First-principles data

4H-SiC (P63mc), La_{C} center, 4H polytype, La on the hexagonal C site and relaxed off it, q = +2, 1 unpaired electron, carrier scattering excluded, averaged over directions by HSE06 (partly with r2SCAN force constants) + T-matrix and Boltzmann transport (remark: the same calculation in r2SCAN missed its lab check on dopants that give free carriers; the defect's scattering is probably a little low; leaves out scattering by the defect's spin or reorientation; from a small supercell, whose images affect the defect strongly) => lattice thermal conductivity at 300 K (1e17 defects/cm³) 465 W/(m K), lattice thermal conductivity at 300 K (1e18 defects/cm³) 427 W/(m K), lattice thermal conductivity at 300 K (1e19 defects/cm³) 299 W/(m K), lattice thermal conductivity at 300 K (1e20 defects/cm³) 118 W/(m K)
H at an interstitial site in amorphous In-Sn oxide (In:Sn = 5:1 at. ratio), one H–Sn bond (1.78 Å) and one H–In bond (2.19 Å), first O neighbour of H at 2.47 Å, defect in the -1 charge state by DFT (r2SCAN) (remark: a learned potential made the glass; this method's wavenumbers just missed their lab check) => highest harmonic wavenumber of H 1603 cm-1, Bader charge of H -0.38 e
aqueous [Bi(SO4)2(H2O)6]⁻, dodecahedral, singlet, ligand bound by 2 sulfuryl O; ligand, in any protonation state: sulfate by ωB97M-V/SMD//B3LYP-D4 with 12 explicit outer waters => total intrinsic atomic orbital charge on the outer waters -0.08 e
the reaction HfH(NH)F* → HfHF* + NH* on Hf/N-terminated HfN(100) by RPBE//rev-vdW-DF2 => activation barrier from the adsorbed reactant 2.60 eV
bixbyite In2O3 (Ia-3), (Ti_{In} + O_{i}) complex, charge +2, spin 1/2, on the In site with 6 O at a mean 2.19 Å, about C1 symmetry, nucleus: In with 6 O at 2.09 to 2.27 Å, 2.27 Å from the atom with the most spin by hybrid DFT (HSE06) => quadrupole coupling eQVzz/h of ¹¹⁵In 253 MHz, field-gradient asymmetry η 0.17, net spin on the atom (in its Voronoi cell) -0.002 electrons, net s spin on the atom (in its PAW sphere) -0.001 electrons, net p spin on the atom (in its PAW sphere) -0.002 electrons, net d spin on the atom (in its PAW sphere) -0.001 electrons
hydroxylated α-Al2O3 (0001) with a bridging OH density of 15.3 nm⁻², reaction O-H* + Ta(NtBu)(NMe2)3 → O-Ta(NtBu)(NMe2)2* + HNMe2 (first ligand exchange), 1.37 nm² surface cell by HSE06-D3(BJ)//r2SCAN+rVV10 (remark: r2SCAN+rVV10 missed its lab check on barriers; a lower path may exist; includes a rearrangement after desorption) => overall barrier (largest rise from any state to a later one, desorption included) 0.80 eV
O substituting for N at the 180° domain wall on (11-20) in wurtzite GaN, armchair inversion domain boundary, defect charge state +1, one defect per 114 Å² of wall area, wall kept planar as it moves by LDA on r2SCAN+rVV10 geometries (remark: not checked against measurements; uncorrected for its images' field, which can attract the wall) => barrier for the wall to step through the defect (easier direction) 2.123 eV, barrier for the wall to step through the defect (harder direction) 2.123 eV, highest overall climb for the wall to pass the defect (easier direction) 2.447 eV, highest overall climb for the wall to pass the defect (harder direction) 2.447 eV
hydroxylated (-111) surface of monoclinic ZrO2, bearing 4.5 bridging OH groups per square nanometre, reaction (O)2Zr(NMe2)2* + H2O → (O)2Zr(NMe2)(OH)* + HNMe2 (co-reactant's ligand exchange; following O-H* + Zr(NMe2)4 → O-Zr(NMe2)3* + HNMe2 and then O-H* + O-Zr(NMe2)3* → (O)2Zr(NMe2)2* + HNMe2; the grafted Zr is bonded to four O of the surface), surface cell area 1.33 nm² by HSE06-D3(BJ)//r2SCAN+rVV10 (remark: r2SCAN+rVV10 missed its lab check on barriers; a higher saddle may lie on the way; the saddle covers only a later part of the step; the saddle covers only part of the step) => reverse barrier (from an intermediate) 0.31 eV
single W adatom on the Cu(111) surface whose outermost layer is one-quarter Si by r2SCAN+rVV10 (remark: functionals disagree on its spin; the added element's arrangement is assumed) => energy change on exchange with a surface atom -2.184 eV
wurtzite ZnO, (Ag_{Zn} + Al_{Zn}) complex, charge +1, C1 symmetry, local vibrational mode: the 7th highest of 8, in a phonon gap by DFT (r2SCAN) => share of the mode's kinetic energy (on the defect's Al) 0.30, share of the mode's kinetic energy (on an O 1.80 Å from the defect's Al, the higher in share of 2 such) 0.15, share of the mode's kinetic energy (on an O 1.80 Å from the defect's Al, the lower in share of 2 such) 0.10, share of the mode's kinetic energy (on a nearby Zn) 0.07, share of the mode's kinetic energy (on an O 1.79 Å from the defect's Al) 0.06, share of the mode's kinetic energy (on an O 1.75 Å from the defect's Al) 0.04
amorphous indium-zinc oxide (1:2 In:Zn), O atom (of a hydroxyl; neighbours Zn at 2.11 Å (which has 5 O), Zn at 2.13 Å (4 O), In at 2.32 Å (5 O); H at 0.989 Å; 0.99 Å from the defect) at interstitial H (charge +1; as a hydroxyl; nearest metals Zn at 2.4 Å, Zn at 2.5 Å, Zn at 2.6 Å, In at 2.7 Å and Zn at 3.0 Å), 1 eV smearing, energy calibration from the experimental ZnO peak position by LAK with a full core hole on r2SCAN geometries (remark: such values missed their lab check; a learned potential made the glass) => onset of the O K-edge absorption (where the cross-section reaches 0.25 Mb) 533.46 eV, centroid of the O K-edge absorption (over 528 to 548 eV) 539.10 eV, peak energy of the O K-edge absorption (1st of 2 peaks) 537.7 eV, peak energy of the O K-edge absorption (2nd of 2 peaks) 543.2 eV
wurtzite GaN, (Mn_{Ga} + O_{N}) complex, charge +1, spin 2, about Cs symmetry, nucleus: Mn with 3 N at 1.93 to 1.94 Å and 1 O at 2.15 Å, part of the defect and with the most spin by hybrid DFT (HSE06) => net spin on the atom (in its Voronoi cell) 3.877 electrons, net s spin on the atom (in its PAW sphere) 0.034 electrons, net p spin on the atom (in its PAW sphere) 0.042 electrons, net d spin on the atom (in its PAW sphere) 3.708 electrons
tetragonal P4mm BaTiO3(001) ferroelectric capacitor with Pt(001) electrodes under short-circuit boundary conditions, 17 cation planes thick, ending in BaO, fcc Pt strained to fit the film, abrupt single-domain model, with Pb in place of all the outermost cations at its top interface, polarized toward the top interface, at the interface that the polarization points away from by r2SCAN+rVV10 (remark: not checked against measurements) => areal density of contacts from the film's O to the electrode's Pt 6.4 per nm², shortest length of contacts from the film's O to the electrode's Pt 2.11 Å, mean length of contacts from the film's O to the electrode's Pt 2.11 Å, areal density of contacts from the film's Ba to the electrode's Pt 31.8 per nm², shortest length of contacts from the film's Ba to the electrode's Pt 2.89 Å, mean length of contacts from the film's Ba to the electrode's Pt 3.54 Å
monoclinic HfO2 (P21/c), Y on Hf's site next to interstitial Cu, in its lowest form at each charge by hybrid DFT (HSE06) (remark: not checked against measurements) => lowest principal value of the elastic dipole (positive if it expands the crystal) (charge +2, Fermi level at the valence band top) 12.7 eV, middle principal value of the elastic dipole (positive if it expands the crystal) (charge +2, Fermi level at the valence band top) 17.4 eV, highest principal value of the elastic dipole (positive if it expands the crystal) (charge +2, Fermi level at the valence band top) 24.1 eV
an O vacancy near the interface of orthorhombic HfO2(100) on amorphous SiO2, 0.3 Å into the orthorhombic HfO2 from interface 2, total charge +1, reaction: H in the O vacancy → the vacancy + H on a nearby anion by r2SCAN + harmonic transition-state theory (remark: one path at one site in one model; only H's modes are counted; no tunnelling; not checked against measurements) => kinetic isotope effect on the forward rate, hydrogen over deuterium (at 125 °C) 2.1, kinetic isotope effect on the forward rate, hydrogen over deuterium (at 400 °C) 1.7, kinetic isotope effect on the reverse rate, hydrogen over deuterium (at 125 °C) 4.2, kinetic isotope effect on the reverse rate, hydrogen over deuterium (at 400 °C) 2.5
the reaction HI* → H* + I* on Ru(0001) precovered with 1.3 cod per nm², 1.59 nm² cell, cod: 1,5-cyclooctadiene by harmonic transition-state theory on rev-vdW-DF2 (remark: this method missed its lab check on clean surfaces' barriers; the saddle is mainly another motion than the bond's breaking) => log10 of the forward rate constant in s⁻¹ (200 °C) 11.2, log10 of the forward rate constant in s⁻¹ (300 °C) 11.5, log10 of the forward rate constant in s⁻¹ (400 °C) 11.8, log10 of the backward rate constant in s⁻¹ (300 °C, per site at unit coverages) -8.4